{"formula": "TaSnSe4", "sg": "P-3m1", "xc": "r²SCAN+rVV10", "remark": "doubtful: it includes the strain energy of another functional's geometry", "formation energy per atom [eV per atom]": -0.63}
{"formula": "YScInN3", "sg": "Imm2", "xc": "BLYP", "formation energy per atom [eV per atom]": -1.05}
{"formula": "MgLa2Ge2", "sg": "P4/mbm", "xc": "PET-OMat-S (machine-learned potential)", "formation energy per atom [eV per atom]": -0.77}
{"formula": "ordered Mg0.5Cd0.5SnO3", "sg": "R3", "xc": "GGA-PBEsol", "formation energy per atom [eV per atom]": -1.86}
{"formula": "Cu2InAlO4", "sg": "P2/m", "xc": "GGA-PBE", "formation energy per atom [eV per atom]": -1.50}
{"formula": "GeSiO4", "sg": "P-6m2", "xc": "r2SCAN meta-GGA", "remark": "doubtful: it includes the strain energy of another functional's geometry", "formation energy per atom [eV per atom]": -2.34}
{"formula": "HgCu2", "sg": "P-3m1", "xc": "PET-OMAD-S (machine-learned potential)", "formation energy per atom [eV per atom]": 0.21}
{"formula": "Na2PO8Br", "sg": "P3", "xc": "SevenNet-0 (machine-learned potential)", "formation energy per atom [eV per atom]": -0.93}
{"formula": "CaMn3V4O12", "sg": "Cm", "xc": "PBE+U", "formation energy per atom [eV per atom]": -2.46}
{"formula": "Ti5Nb2N7", "sg": "C2/m", "case": "ordering with C2/m symmetry, 33% of pairs unlike", "xc": "MS2", "remark": "doubtful: it includes the strain energy of another functional's geometry", "formation energy per atom [eV per atom]": -1.58}
{"formula": "TiNi", "sg": "P4/mmm", "experimental value": "TiNi (B2, Pm-3m): formation enthalpy -67 kJ/mol, or -0.347 eV/atom", "xc": "GGA-PBEsol", "formation energy per atom [eV per atom]": -0.37}
{"formula": "ordered TiTa0.5Nb0.5Ru2", "sg": "Pmmm", "xc": "r2SCAN meta-GGA", "formation energy per atom [eV per atom]": -0.58}
{"formula": "InTaO4", "sg": "Cmmm", "xc": "GGA-PBE", "formation energy per atom [eV per atom]": -2.29}
{"formula": "ordered CuS0.5Se0.5", "sg": "P3m1", "xc": "MACE-MPA-0 (machine-learned potential)", "formation energy per atom [eV per atom]": -0.16}
{"formula": "WHf3S8", "sg": "Imm2", "xc": "DFT-LDA", "remark": "doubtful: it includes the strain energy of another functional's geometry", "formation energy per atom [eV per atom]": -1.41}
{"formula": "In4P3N", "sg": "P-43m", "xc": "GGA-PBE", "formation energy per atom [eV per atom]": -0.07}
{"formula": "ordered Ga0.25Al0.75Sb0.5As0.5", "sg": "Amm2", "xc": "GGA-PBEsol", "formation energy per atom [eV per atom]": -0.22}
{"formula": "Sr2PbSnO6", "sg": "P4/mmm", "xc": "vdW-DF-C09", "remark": "doubtful: it includes the strain energy of another functional's geometry", "formation energy per atom [eV per atom]": -2.07}
{"formula": "ScGeSbTe4", "sg": "Cccm", "xc": "GGA-PBE", "formation energy per atom [eV per atom]": -0.38}
{"formula": "Al3P2As", "sg": "P3m1", "xc": "DFT-LDA", "formation energy per atom [eV per atom]": -0.58}
{"formula": "ordered Cs0.5Rb0.5Cl0.75Br0.25", "sg": "P4mm", "xc": "PET-MAD-S 1.6 (machine-learned potential)", "formation energy per atom [eV per atom]": -2.20}
{"formula": "Co3Ag", "sg": "P-6m2", "xc": "PET-OMat-S (machine-learned potential)", "formation energy per atom [eV per atom]": 0.25}
{"formula": "ScTaPd2Ge2", "sg": "R3m", "xc": "GGA-PBEsol", "remark": "doubtful: it includes the strain energy of another functional's geometry", "formation energy per atom [eV per atom]": -0.61}
{"formula": "ordered In0.5Al0.5P0.25As0.75", "sg": "Pmm2", "xc": "MACE-MPA-0+D3(BJ) (machine-learned potential)", "formation energy per atom [eV per atom]": -0.31}